DFT results

monoclinic Au3SrBa2O6 in No. 12 was studied in HSE06 (remark: doubtful: the cells may differ in a second way, such as a distortion that only some of them made, so their differences needn't come from the stated change), where its average DOS within approximately ±0.4 eV of the Fermi level equals 0.733 states/eV per atom, its maximum zone-centre vibrational frequency of the computational cell equals 683.0 cm-1 and its alloy formation enthalpy from the R-3m parent compounds BaAuO2 and SrAuO2 equals -13.87 meV per atom.
tetragonal PtRu in No. 123 was studied in optB88-vdW, where its average DOS within approximately ±0.4 eV of the Fermi level equals 1.321 states/eV per atom.